Simulation summary

MgZnS2 (Pmc21), (010) surface, 20.3 Å film by r2SCAN+D3(BJ) → ionisation energy 6.31 eV